HfNb3Sn2 [Amm2] was studied in SCAN+rVV10, where its formation enthalpy equals -0.3 eV/atom.
Within r2SCAN, Ca2Al2O5 [Ima2] is found to have a formation enthalpy of -3.3 eV/atom. As measured, Ca2Al2O5 (phase not stated) has a formation enthalpy of -704 kcal/mol (298 K).
Zr6In3C2As [Cm] was studied in PBEsol, where its formation enthalpy equals -0.7 eV/atom.
La2Bi2O4SeS [Pm] was studied in LDA, where its formation enthalpy equals -2.1 eV/atom.